First-principles data

| Formula | Space group | Method | Absorption cross section per unit volume of a small sphere in water from 400 to 700 nm [μm²/μm³] | Absorption cross section per unit volume of a small sphere in water from 700 to 1350 nm [μm²/μm³] |
|---|---|---|---|---|
| hexagonal magnesium aluminum germanide Mg3Al4Ge2 | #189 | r²SCAN | 8.0 | 3.5 |